Calculated properties

| Formula | Case | Theory | Remark | net growth per cycle (GPC) of Al at 300 °C [atoms/nm²] | net growth per cycle (GPC) of Ni at 300 °C [atoms/nm²] | net growth per cycle (GPC) of Al at 400 °C [atoms/nm²] | net growth per cycle (GPC) of Ni at 400 °C [atoms/nm²] |
|---|---|---|---|---|---|---|---|
| thermal ALD of Ni2Al3 on its own Al-terminated (10-11) surface, NiCp(NO) then AlH(CH3)2 | doses: 10 Pa for 2 s then 100 Pa for 10 s, with 5 s purges | a mean-field microkinetic model on RPBE//rev-vdW-DF2 (worse than guessing on published processes) | this model missed its lab check; growth from the precursor alone may be false; the model has no sink for the precursor's carbon, so any that stays limits growth; the cycles deposit an excess of the co-reactant's metal, with solid C favoured; the co-reactant alone keeps depositing its own metal | 57 | 0.00 | 890 | 0.00 |